PBEsol predicts that SnSi2 (No. 164) has a cell volume per atom of 23.8 Å³ per atom.

PBE predicts that ZrTa3Si4 (No. 6) has a DOS near EF (about ±0.2 eV) of 0.483 states/eV per atom.

HSE06@PBE gives ordered Sr0.25Ca0.75F2 (No. 221) (+2% [111] uniaxial strain) a computed direct band gap of 9.271 eV.

PBEsol gives Pt4B3 (C2/c) (on the lattice of Co4B3) a DOS near EF (about ±0.4 eV) of 0.234 states/eV per atom.

rSCAN gives a freestanding sheet of PbGeAs2 (same cell size and shape as PbSiAs2) (remark: doubtful: so small a gap may close between the k-points) a computed band gap of 0.03 eV.

LDA gives GeSi2N4 (No. 6) (biaxial ε∥ = -2.4%, (100) plane) an a-axis lattice constant of 7.763 Å, a unit-cell edge length b of 2.881 Å, a unit cell dimension c of 7.542 Å, a volumetric mass density of 4.146 g/cm^3, an average nearest-neighbor distance ⟨dNN⟩ of 1.726 Å and a minimum distance from Si to its nearest neighbors of 1.704 Å.

EAM (force field) predicts that Ni3Al5 (P4/mmm) (+2% biaxial strain in the (001) plane) (remark: doubtful: it relaxed to a cell whose proportions differ from the given one's by over 8%) has a cell volume per atom of 12.5 Å³ per atom.

rev-vdW-DF2 predicts that BaPdCdGa2 (No. 129) has a DOS near EF (about ±0.2 eV) of 0.653 states/eV per atom.